Simulation summary

Formula	Symmetry	Theory	Electronic DOS in a window of about ±0.2 eV centered on the Fermi energy [states/eV per atom]
TaAl₂	P4/nmm	r²SCAN+SOC	0.731